First-principles data

## Ag3PdLa2 [Pmm2, orthorhombic]
r²SCAN results
number of 4d electrons per silver atom in filled states: 9.8
silver 4d band centre (filled states only, Fermi level at zero): -5.10 eV

## InAgLa4 [P21/m, monoclinic]
r²SCAN results
ΔE_f: -0.32 eV atom⁻¹

## InPd2Gd2 [P4/mbm, tetragonal]
r²SCAN results
shear elastic modulus: 34.4 GPa
Young's modulus E: 91.4 GPa
Poisson ratio: 0.33
volumetric mass density: 9.50 g/cm^3
bulk modulus: 89.3 GPa
elastic anisotropy (universal index): 0.33

## Sr2Pd3Si5 [Ibam]
r²SCAN results
average volume of strontium atoms by Bader partitioning: 17.1 Å³
average volume of palladium atoms by Bader partitioning: 20.9 Å³
average volume of silicon atoms by Bader partitioning: 17.2 Å³

## IrTiY [P4/nmm, tetragonal], Mössbauer hyperfine parameters of 193Ir
r²SCAN results
chemical isomer shift of Ir relative to iridium metal: 2.63 mm/s

## Hf2RhCu3 [P4mm]
r²SCAN results
average interband ε₂ between 800 and 2500 nm: 26

## La4Te3 [I-43d, cubic]
r2SCAN+rVV10 results
interband contribution to ε_2 at 0.5 eV: 71
interband contribution to ε_2 at 0.75 eV: 90
interband contribution to ε_2 at 1 eV: 44
interband contribution to ε_2 at 1.25 eV: 27
interband contribution to ε_2 at 1.5 eV: 18
interband contribution to ε_2 at 2 eV: 5.4

## PtPd5Sb2 [Pbam, orthorhombic]
r²SCAN results
CIE L*: 84
CIE a*: -2
CIELAB b*: 4
C* value in CIELAB color space: 4

## LiHgI [Cmcm]
r2SCAN+rVV10 results
electron density-of-states effective mass: 1.9 m_e
N_C (300 K): 6.3e+19 cm⁻³
gap to the next-higher conduction band: 1.85 eV
hole effective mass: 0.79 m_e
density of states effective mass of holes: 1.8 m_e
300 K effective density of valence-band states N_V: 6.3e+19 cm⁻³

## WUK2O6 [I4/mmm, tetragonal]
r2SCAN+U results
mean atomic volume: 14.2 Å³ per atom

## hexagonal YGaO3 [P63cm]
r²SCAN results
number of 4d electrons per yttrium atom in filled states: 1.2
yttrium 4d band centre (filled states only, valence band top at zero): -2.15 eV
number of 4s electrons per gallium atom in filled states: 0.6
gallium 4s band centre (filled states only, valence band top at zero): -5.13 eV
number of 4p electrons per gallium atom in filled states: 0.7
gallium 4p band centre (filled states only, valence band top at zero): -2.98 eV

## GaNiBa [P213, cubic]
r²SCAN results
reflectivity at 450 nm: 46 %
reflectivity at 550 nm: 52 %
reflectivity at 633 nm: 54 %
reflectivity at 650 nm: 54 %